Compound, Case, Theory, Result
gaseous SiF(NCO), name: fluoro(isocyanato)silicon, ωB97M-V//ωB97X-D3(BJ), contribution of silicon 3s atomic orbitals to the molecular orbital that loses an electron on vertical ionization 42 %; contribution of silicon 3p atomic orbitals to the molecular orbital that loses an electron on vertical ionization 20 %; contribution of nitrogen 2p atomic orbitals to the molecular orbital that loses an electron on vertical ionization 16 %; contribution of oxygen 2p atomic orbitals to the molecular orbital that loses an electron on vertical ionization 8 %; contribution of fluorine 2p atomic orbitals to the molecular orbital that loses an electron on vertical ionization 8 %; RMS radius of the orbital vacated by vertical ionization 1.8 angstrom
gaseous SiCl2(NMe3), name: dichloro(trimethylamine)silicon, ωB97M-V//ωB97X-D3(BJ), contribution of silicon 3s atomic orbitals to the molecular orbital that loses an electron on vertical ionization 32 %; contribution of silicon 3p atomic orbitals to the molecular orbital that loses an electron on vertical ionization 32 %; contribution of chlorine 3p atomic orbitals to the molecular orbital that loses an electron on vertical ionization 26 %; contribution of nitrogen 2p atomic orbitals to the molecular orbital that loses an electron on vertical ionization 4 %; RMS radius of the orbital vacated by vertical ionization 1.9 angstrom
gaseous Si(NH2)2, name: diamidosilicon, ωB97M-V//ωB97X-D3(BJ), contribution of silicon 3s atomic orbitals to the molecular orbital that loses an electron on vertical ionization 41 %; contribution of silicon 3p atomic orbitals to the molecular orbital that loses an electron on vertical ionization 39 %; contribution of nitrogen 2p atomic orbitals to the molecular orbital that loses an electron on vertical ionization 8 %; contribution of hydrogen 1s atomic orbitals to the molecular orbital that loses an electron on vertical ionization 6 %; RMS radius of the orbital vacated by vertical ionization 1.5 angstrom
gaseous SiCl(OEt), name: chloro(ethoxo)silicon, ωB97M-V//ωB97X-D3(BJ), contribution of silicon 3s atomic orbitals to the molecular orbital that loses an electron on vertical ionization 39 %; contribution of silicon 3p atomic orbitals to the molecular orbital that loses an electron on vertical ionization 26 %; contribution of chlorine 3p atomic orbitals to the molecular orbital that loses an electron on vertical ionization 24 %; RMS radius of the orbital vacated by vertical ionization 1.8 angstrom
gaseous SiOCl, name: chlorooxosilicon, ωB97M-V//ωB97X-D3(BJ), contribution of silicon 3s atomic orbitals to the molecular orbital that loses an electron on vertical ionization 34 %; contribution of oxygen 2p atomic orbitals to the molecular orbital that loses an electron on vertical ionization 25 %; contribution of chlorine 3p atomic orbitals to the molecular orbital that loses an electron on vertical ionization 18 %; contribution of silicon 3p atomic orbitals to the molecular orbital that loses an electron on vertical ionization 18 %; proportion of the orbital vacated on vertical ionisation lying outside the occupied shells of the free atoms 5 %; RMS radius of the orbital vacated by vertical ionization 1.7 angstrom
gaseous SiClBr, name: bromochlorosilylene, ωB97M-V//ωB97X-D3(BJ), contribution of silicon 3s atomic orbitals to the molecular orbital that loses an electron on vertical ionization 31 %; contribution of bromine 4p atomic orbitals to the molecular orbital that loses an electron on vertical ionization 28 %; contribution of silicon 3p atomic orbitals to the molecular orbital that loses an electron on vertical ionization 22 %; contribution of chlorine 3p atomic orbitals to the molecular orbital that loses an electron on vertical ionization 16 %; RMS radius of the orbital vacated by vertical ionization 1.9 angstrom